formula	space group	system	method	DOS near EF (about ±0.4 eV) [states/eV per atom]	spin polarization P close to the Fermi level [%]	M_tot per cell [μ_B]	largest atomic spin magnetic moment [μ_B]	pair interaction energy E_int (negative values indicate attraction) [eV]
In2Pd5FeMg6	P1, no. 1	close pair	DFT (r2SCAN)	0.380	-10.24	4.392	2.666	-0.160